Simulation summary

Task: estimate the ωB97M-V//ωB97X-D3(BJ) result for the gas-phase dissociation Ni(vtms)(CO)2⁺ → Ni(CO)2 + SiMe3(vinyl)⁺ (vtms: vinyltrimethylsilane) (remark: not checked against measurements; the double hybrid and the other functionals disagree).
Answer: dissociation energy at 0 K 3.49 eV

Task: estimate the ωB97M-V//ωB97X-D3(BJ) result for the gas-phase dissociation SiH2Ph⁺ → SiHPh + H⁺ (remark: not checked against measurements).
Answer: dissociation energy at 0 K 9.45 eV

Task: estimate the ωB97M-V//ωB97X-D3(BJ) result for the fragmentation of gaseous AsO2Br⁺ to AsO2⁺ and a neutral Br atom (remark: not checked against measurements).
Answer: dissociation energy at 0 K 1.21 eV

Task: estimate the ωB97M-V//ωB97X-D3(BJ) result for the gas-phase dissociation InBr3(py)⁺ → InBr3⁺ + pyridine (py: pyridine) (remark: not checked against measurements).
Answer: dissociation energy at 0 K 2.48 eV

Task: estimate the ωB97M-V//ωB97X-D3(BJ) result for the fragmentation of gaseous AlOCl⁺ to AlCl⁺ and a neutral O atom (remark: not checked against measurements).
Answer: dissociation energy at 0 K 3.61 eV

Task: estimate the ωB97M-V//ωB97X-D3(BJ) result for the gas-phase dissociation ZrCl3(NHMe)⁻ → ZrCl2(NHMe)⁻ + Cl (remark: not checked against measurements).
Answer: dissociation energy at 0 K 5.18 eV

Task: estimate the ωB97M-V//ωB97X-D3(BJ) result for the gas-phase dissociation AlH(NMe2)2⁻ → Al(NMe2)2⁻ + H (remark: not checked against measurements; the ion is at best metastable).
Answer: dissociation energy at 0 K 2.23 eV

Task: estimate the ωB97M-V//ωB97X-D3(BJ) result for the gas-phase dissociation GeMe(SiH3)⁻ → GeMe + SiH3⁻ (remark: not checked against measurements).
Answer: dissociation energy at 0 K 2.20 eV

Task: estimate the ωB97M-V//ωB97X-D3(BJ) result for the gas-phase release of a singly charged hydrogen cation from SiH3(SH)⁺ to form SiH2(SH) (remark: not checked against measurements).
Answer: dissociation energy at 0 K 7.63 eV

Task: estimate the ωB97M-V//ωB97X-D3(BJ) result for the gas-phase dissociation MoO2Cl(NEt2)⁺ → MoO2(NEt2) + Cl⁺ (remark: not checked against measurements; the ion is at best metastable).
Answer: dissociation energy at 0 K 8.45 eV

Task: estimate the ωB97M-V//ωB97X-D3(BJ) result for the gas-phase dissociation YCl2(NHMe)⁻ → YCl(NHMe) + Cl⁻ (remark: not checked against measurements).
Answer: dissociation energy at 0 K 2.78 eV

Task: estimate the ωB97M-V//ωB97X-D3(BJ) result for the gas-phase dissociation SF3Cl⁺ (in loosely held pieces) → SF2Cl + F⁺ (remark: not checked against measurements).
Answer: dissociation energy at 0 K 10.86 eV